{"formula": "Bi2FeZr3Sc3", "sg": "P-62m", "xc": "optB88-vdW", "average DOS within approximately ±0.4 eV of the Fermi level [states/eV per atom]": 1.215}
{"formula": "Mo3Se3I", "sg": "R-3", "case": "neutral I-on-Mo antisite, 28-atom cell", "xc": "PBEsol", "average DOS within approximately ±0.4 eV of the Fermi level [states/eV per atom]": 0.484}
{"formula": "CoTiSi", "sg": "P-62m", "case": "point defect Cu_Si (next to 6 Co and 3 Ti), substituted fraction x = 1/9", "xc": "HSE06", "average DOS within approximately ±0.4 eV of the Fermi level [states/eV per atom]": 0.381}
{"formula": "Ni2Ge", "sg": "P-62m", "case": "neutral point defect v_Ge (site 1 of 2), supercell of 27 atoms", "xc": "LDA", "average DOS within approximately ±0.4 eV of the Fermi level [states/eV per atom]": 0.744}
{"formula": "Ni3IrGe2", "sg": "Pmc21", "case": "point defect Si_Ge (next to 4 Ir and 5 Ni), substituted fraction x = 1/8", "xc": "PBEsol", "average DOS within approximately ±0.4 eV of the Fermi level [states/eV per atom]": 0.414}
{"formula": "PdLa3", "sg": "Cmcm", "xc": "optB86b-vdW", "average DOS within approximately ±0.4 eV of the Fermi level [states/eV per atom]": 1.370}
{"formula": "ZnAg2AsS4", "sg": "I-4", "xc": "r2SCAN+SOC", "remark": "doubtful: the cell's symmetry or starting geometry may have kept it from a lower structure", "average DOS within approximately ±0.4 eV of the Fermi level [states/eV per atom]": 0.303}
{"formula": "W", "sg": "Pm-3n", "xc": "SCAN", "average DOS within approximately ±0.4 eV of the Fermi level [states/eV per atom]": 0.353}